DFT results

Formula; Space group; Theory; Result; measured
V12PdGa3; Pmmm; r²SCAN; density of states at the Fermi level 1.05 per eV per atom; -
ScHfIn; I4mm; r²SCAN; "volume-normalised absorption cross-section of a small spherical particle in water over 400–700 nm 13 μm²/μm³; volume-normalised absorption cross-section of a small spherical particle in water over 700–1350 nm 5.2 μm²/μm³"; -
monoclinic manganese cobalt phosphide (MnCo3P4); Pm; r²SCAN; "average atomic basin volume of manganese from Bader analysis 9.0 Å^3; average atomic basin volume of cobalt from Bader analysis 9.5 Å^3; average atomic basin volume of phosphorus from Bader analysis 13.3 Å^3"; -
triclinic C17H14O7; P-1; HSE06; "computed direct gap Eg^dir 2.72 eV; computed fundamental gap including spin–orbit effects 2.69 eV"; -
HfZnAl; P63/mmc; r²SCAN; "unsigned quadrupole coupling constant (QCC) of Zn 6.96 MHz; highest Zn NQR frequency 2.09 MHz; Vzz(Al) 1.97 ×10²¹ V/m²; EFG asymmetry parameter η at the Al site 0.00; unsigned quadrupole coupling constant (QCC) of Al 6.97 MHz; highest Al NQR frequency 2.09 MHz"; -
tetragonal intermetallic Sr2ZnIn4Ga3; P-4m2; r²SCAN; "unsigned quadrupole coupling constant (QCC) of Zn 12.8 MHz; highest Zn NQR frequency 3.83 MHz"; -
tetragonal calcium scandium rhodium phosphide (Ca2ScRh7P3); I-4m2; r²SCAN; "unsigned quadrupole coupling constant (QCC) of Sc 3.73 MHz; highest Sc NQR frequency 0.800 MHz"; -
tetragonal Cl4I2Zn3; P-4m2; r²SCAN+SOC; r²SCAN energy gap with spin-orbit interaction 1.98 eV; -
orthorhombic cesium lithium barium bromide (Cs2LiBaBr5); Cmc2_1; HSE06; "computed direct gap Eg^dir 5.49 eV; computed fundamental gap including spin–orbit effects 5.30 eV; computed lowest direct energy gap with spin–orbit effects 5.34 eV"; -
GeWO4; C2/c; r²SCAN+U; electron effective mass m* 1.80 m_0; -
orthorhombic strontium lanthanum cobalt oxide (SrLaCoO4); Cmcm; r²SCAN+U; V/N 12.7 Å^3/atom; -
monoclinic BIT (Bi4Ti3O12); C2/m; r²SCAN; "distance to the convex hull 30 meV atom⁻¹; atomisation energy per atom 5.27 eV per atom; mass per unit volume 7.91 g/cm^3; formation enthalpy with spin-orbit coupling -2.160 eV per atom"; Bi4Ti3O12 (orthorhombic, Aea2): density = 7.85 g/cm³
hexagonal tantalum chromium aluminum carbide (TaCrAlC); P6_3mc; r²SCAN; "plasma frequency ωp 1.96 eV; vF,rms 2.43 ×10⁵ m/s; λ × ρ0 34.0 ×10⁻¹⁶ Ω m²; minimum plasma frequency 1.43 eV; ωp,max 2.18 eV; ρλ product along the best axis 29.0 ×10⁻¹⁶ Ω m²"; -
monoclinic Ge2Li3PaSe6; C2/m; r²SCAN; V/N 22.4 Å^3/atom; -
tetragonal strontium zinc molybdenum oxide (Sr2ZnMoO6); I4/m; r²SCAN+SOC; "valence-band spin splitting 0.00 meV; valence-band spin-splitting strength αv 0.00 eV Å; conduction-band spin splitting Δc 0.00 meV; linear spin-splitting coefficient of the conduction band 0.00 eV Å"; -
BaAg3Te3; P63/m; r²SCAN+rVV10; "hyperbolic window width 0.00 eV; average interband dielectric loss factor ε″ over the 800–2500 nm band 7.2"; -